Calculated properties

Formula & Space group & System & Functional & Remark & Result & measured \\
\hline
tetragonal La3ScIn12 & P4/mmm, No. 123 & - & r2SCAN & - & absorption of a small sphere in water (400 to 700 nm) 17 μm²/μm³; absorption of a small sphere in water (700 to 1350 nm) 3.3 μm²/μm³ & - \\
tetragonal YVSn & P4/nmm, No. 129 & - & r2SCAN & - & wavelength (dip in reflectance) 570 nm; reflectance (dip in reflectance) 40 % & - \\
trigonal CsTlHgCl6 & P312, No. 149 & - & r2SCAN+rVV10 & - & distance to the next valence band 0.00 eV & - \\
rhombohedral In6Sn & R-3, No. 148 & - & r2SCAN & - & states at Fermi level with spin-orbit coupling 0.43 per eV per atom & - \\
hexagonal Zr4AlC3 & P6_3/mmc, No. 194 & - & r2SCAN & - & interband ε2 (0.5 eV) 37; interband ε2 (0.75 eV) 27; interband ε2 (1 eV) 23; interband ε2 (1.25 eV) 21; interband ε2 (1.5 eV) 19; interband ε2 (2 eV) 19 & - \\
HfZr3Mo8 & R3m & - & r2SCAN & - & nearest neighbours (Mo–Mo) 2.68 Å; nearest neighbours (Zr–Mo) 3.13 Å; nearest neighbours (Hf–Mo) 3.14 Å & - \\
SbAs3 & R3m & - & r2SCAN+rVV10 & metallic, and in good metals electrons carry most of the heat & bulk over shear modulus 1.54; longitudinal sound speed 3.71 km/s; transverse sound speed 2.19 km/s; mean sound speed 2.42 km/s; Debye temperature 251 K; minimum lattice thermal conductivity 0.54 W/(m K) & - \\
rhombohedral Ca3Pt6SiB2 & R-3m, No. 166 & - & r2SCAN & - & states at Fermi level with spin-orbit coupling 0.32 per eV per atom; cohesive energy with spin-orbit coupling 5.39 eV/atom & - \\
monoclinic La3Ag7Si4 & C2/m, No. 12 & - & r2SCAN & - & nearest neighbours (Ag–Si) 2.61 Å; nearest neighbours (La–Si) 3.15 Å & - \\
monoclinic Bi2FeSnO6 & P2_1/c, No. 14 & - & r2SCAN+U & - & electrons per atom (filled shells, Bi 6s) 1.8; band centre from the valence band top (filled shells, Bi 6s) -9.03 eV; electrons per atom (filled shells, Bi 6p) 1.3; band centre from the valence band top (filled shells, Bi 6p) -4.59 eV; electrons per atom (filled shells, Fe 3d) 6.2; band centre from the valence band top (filled shells, Fe 3d) -3.32 eV & - \\
monoclinic Tl2AgVCl6 & C2/m, No. 12 & - & r2SCAN+U+rVV10 & - & distance to the next valence band of its spin 0.00 eV & - \\
tetragonal TaNi7As2 & I4/mmm, No. 139 & - & r2SCAN & - & volume 12.8 Å³/atom & - \\
cubic SrScAu2 & Fm-3m, No. 225 & 197Au Mössbauer spectrum & r2SCAN & - & quadrupole splitting (Au) 0.00 mm/s & - \\
orthorhombic CuGaO2 & Pna2_1, No. 33 & - & r2SCAN & - & distance to the next valence band 0.00 eV & - \\
monoclinic ErMoO4F & P2_1/c, No. 14 & - & r2SCAN & - & volume 13.6 Å³/atom & - \\
CaRh2B2 & Fddd & - & r2SCAN & - & states at the Fermi level 0.16 per eV per atom & - \\
orthorhombic CaY2Pd & Cmcm, No. 63 & - & r2SCAN & - & log moment slope with log volume 0.39; hydrostatic bulk modulus 38.7 GPa & - \\
triclinic C14H11ClN2OS & P-1, No. 2 & - & r2SCAN+rVV10 & - & energy above hull 236 meV/atom; cohesive energy 5.11 eV/atom; density 1.54 g/cm³ & - \\
Cs2NpF6 & P-3m1 & - & r2SCAN+U & - & net moment 0.33 μB/atom & - \\
Nb6Co16Ge7 & Fm-3m & - & r2SCAN & - & mean Bader charge (Nb) 1.09 e; mean Bader charge (Co) -0.30 e; mean Bader charge (Ge) -0.25 e & - \\
tetragonal Rb5LiO2Se & P4/mmm, No. 123 & - & r2SCAN+rVV10 & - & distance to the next valence band 0.00 eV & - \\
monoclinic Sr2PtSnO6 & P2_1/c, No. 14 & - & r2SCAN & - & bulk over shear modulus 2.37; longitudinal sound speed 5.90 km/s; transverse sound speed 3.06 km/s; mean sound speed 3.43 km/s; Debye temperature 436 K; minimum lattice thermal conductivity 1.2 W/(m K) & - \\
tetragonal BaAuGa2Ge & P4mm, No. 99 & - & r2SCAN & - & states at the Fermi level per eV per atom of its element (Ba 5d) 0.35; states at the Fermi level per eV per atom of its element (Au 5d) 0.098; states at the Fermi level per eV per atom of its element (Ga 4s) 0.048; states at the Fermi level per eV per atom of its element (Ga 4p) 0.35; states at the Fermi level per eV per atom of its element (Ge 4s) 0.054; states at the Fermi level per eV per atom of its element (Ge 4p) 0.37 & - \\
tetragonal BaIrZn2Al & P4/mmm, No. 123 & - & r2SCAN & - & interband ε2 (3 eV) 16; interband ε2 (5 eV) 7.9 & - \\
rhombohedral Sc2CBi & R-3m, No. 166 & - & r2SCAN & - & electrons per atom (filled shells, Sc 3d) 1.8; electrons per atom (filled shells, C 2p) 3.5; band centre from the Fermi level (filled shells, C 2p) -2.41 eV; electrons per atom (filled shells, Bi 6s) 1.8; band centre from the Fermi level (filled shells, Bi 6s) -11.44 eV; electrons per atom (filled shells, Bi 6p) 3.6 & - \\
TlSrMnBr6 & P-3 & - & r2SCAN+U+rVV10 & - & volume 32.8 Å³/atom & - \\
tetragonal Mg4In4Sn5 & I4/m, No. 87 & - & r2SCAN & - & computed band gap 0.00 eV & - \\
calcite (CaCO3) & - & - & r2SCAN shifted to the HSE06 gap & - & refractive index at 589 nm (across c) 1.68; refractive index at 589 nm (along c) 1.51 & refractive index = 1.6545 (calcite, single crystal, at 656.3 nm, in the basal plane, 298 K, relative to air), refractive index = 1.578 (at 198 nm, along c) \\
cubic MnRh3H4 & Pm-3m, No. 221 & - & r2SCAN & - & net moment 0.72 μB/atom & - \\
triclinic C3S8 & P-1, No. 2 & - & r2SCAN & - & r2SCAN gap without the coupling 1.54 eV & - \\
orthorhombic HfPd6Al5 & Immm, No. 71 & - & r2SCAN & - & volume 15.0 Å³/atom & - \\
hexagonal Cs2RbBi & P6_3/mmc, No. 194 & - & r2SCAN+rVV10 & - & distance to the next valence band 0.06 eV & - \\